Compound, Symmetry, Method, Static dielectric constant ε_0
Zr3GeO7, R3m, DFT-r2SCAN, 21.9
HgAlS2, P-1, r2SCAN+rVV10, 10.8
WAsSe, R-3m, DFT-r2SCAN, 15.8
TaNa3Se4, I-43m, DFT-r2SCAN, 13.7
RbI2O5F, Pc, r2SCAN+rVV10, 8.2
Ba7B16O31, C2, DFT-r2SCAN, 6.4
InTeCl, Pm, r2SCAN+rVV10, 10.3
BeB2Te4, I-4, r2SCAN+rVV10, 10.1